Simulation summary

- Mg₂YPd (#63): DFT-HSE06 DOS within ~0.4 eV of EF 0.459 states/eV per atom
- cubic Laves phase NbCo₂, point defect Ti_{Co}, site fraction 1/16: DFT-PBEsol (remark: doubtful: the average over energy may be far from the value at the Fermi level itself, and can even change the other way) DOS within ~0.4 eV of EF 1.444 states/eV per atom
- Pt4AgPdGe2 (Cm): DFT-HSE06 DOS within ~0.4 eV of EF 0.264 states/eV per atom, alloy formation enthalpy from the C2/m parent compounds Pt₂PdGe and Pt₂AgGe 5.303 meV per atom
- Hf2Nb2CN3 (P4/mmm), neutral Nb-on-Hf antisite (next to 2 C and 4 N), 32-atom cell: DFT-HSE06 DOS within ~0.4 eV of EF 0.325 states/eV per atom